Calculated properties

| Crystal | Space group | System | Functional | Remark | ΔBE(Te 3d) vs. defect-free bulk [eV] | Initial-state term of ΔE$_B$(Te 3d) (defective minus perfect crystal) [eV] | Final-state relaxation contribution to the Te 3d BE shift from the perfect-lattice value [eV] |
|---|---|---|---|---|---|---|---|
| zinc-blende CdTe | F-43m | Cu on Cd's site, charge -1, atom: Te with 1 Cu at 2.61 Å and 3 Cd at 2.82 Å, 2.6 Å from the defect | r²SCAN ΔSCF | such values missed their lab check, which had only other elements | -0.41 | -0.40 | -0.01 |